Computed values

compound	space group	case	functional	remark	EA [eV]	experimental value
Mo₂Se₃Te	-	2D form	r2SCAN meta-GGA	doubtful	4.2	-
okayamalite (Ca₂B₂SiO₇)	-	(100) slab, 10.6-Å-thick slab	r2SCAN meta-GGA	-	0.9	-
Ca₂Hf₃O₈	C2/m	(100) slab, 5.2-Å-thick slab	HSEsol	-	0.7	-
RbKAg₂Te₂	P3̄m1	(112̄0) slab, 7.1-Å-thick slab	WC	-	2.7	-
BaTiO3	P21/m	(001) surface, 12.6 Å film	HISS	-	0.9	BaTiO3 (phase not stated): electron affinity 3.82 eV (conduction band minimum relative to vacuum)
SrTe₃	P4̄2₁m	(100) slab, 7.8-Å-thick slab	r2SCAN meta-GGA	-	4.3	-
Ba₂Bi₂S₅	C2/m	(110) slab, 9.7-Å-thick slab	SOGGA	-	2.4	-
Ni₂Ge₃O₈	C2/m	(100) slab, 14.1-Å-thick slab	r2SCAN+rVV10	-	3.7	-
Na₄SnSe₄	P4̄2₁c	(001) slab, 10.9-Å-thick slab	vdW-DF3-opt1	-	4.2	-
Pb2SeTe	I41/amd	(100) surface, 15.7 Å film	HSE06 hybrid DFT	-	3.7	-
In₂AsSb	I4̄2d	(110) slab, 11.2-Å-thick slab	DFT (PBEsol)	-	4.1	-
Mg₂Cd₃Te₅	C2	(100) slab, 20.4-Å-thick slab	HSE06 hybrid DFT	-	4.1	-
ScSiSe3	R-3	sheet, 2 layers	r2SCAN+D3(BJ)	-	4.9	-
WMo2Se6	-	neutral Mo-on-Se antisite (next to 2 Mo and 1 W) in a sheet, 27-atom cell	LAK	doubtful	3.8	-
LaPtSbO₆	P312	(112̄0) slab, 7.9-Å-thick slab	r2SCAN meta-GGA	-	5.1	-
CdSn₂I₆	C2/m	2D form, 1L	HSE12s	-	3.6	-
Mg₂Zn₂S₃Te	Cm	(010) slab, 8.0-Å-thick slab	r2SCAN meta-GGA	-	3.1	-
ScInAlN₃	C2/c	(010) slab, 9.3-Å-thick slab	HISS	-	4.4	-
HfVO₄	C2/m	(100) slab, 18.1-Å-thick slab	DFT (PBEsol)	-	4.2	-
Ba4SbTe2Br	I4/mmm	(100) surface, 10.3 Å film	HSE06 hybrid DFT	-	2.2	-
silver aluminum selenide	P4₂/m	(101) slab, 4.3-Å-thick slab	r2SCAN meta-GGA	-	3.3	-
MgZnS₂	P3m1	(112̄0) slab, 5.8-Å-thick slab	r2SCAN meta-GGA	-	2.9	-
LiO	P-6m2	(11-20) surface, 7.8 Å film	HSE06 hybrid DFT	-	1.2	-
Sr₂AlGeP	P2₁/m	(010) slab, 16.9-Å-thick slab	HISS	-	2.8	-
Pb₆STe₅	P3̄m1	(101̄0) slab, 11.7-Å-thick slab	HSE06 hybrid DFT	-	4.0	-
CdHg₂ZnS₄	P3m1	(112̄0) slab, 6.1-Å-thick slab	r2SCAN meta-GGA	-	4.2	-
InGa₄Sb₅	Imm2	(100) slab, 4.4-Å-thick slab	HSE06 hybrid DFT	-	3.7	-
AuAlS₂	R3̄m	(101̄0) slab, 10.2-Å-thick slab	DFT (PBEsol)	-	5.7	-
KRhF₆	R3̄	(112̄0) slab, 11.2-Å-thick slab	r2SCAN meta-GGA	-	8.0	-
In₅AsSb₄	Cm	(010) slab, 6.8-Å-thick slab	r2SCAN meta-GGA	-	4.4	-
MgCd₄Se₅	I4̄	(100) slab, 19.1-Å-thick slab	DFT (PBEsol)	-	5.0	-
BaBiS₂F	P4/nmm	(100) slab, 8.4-Å-thick slab	DFT-LDA	-	4.3	-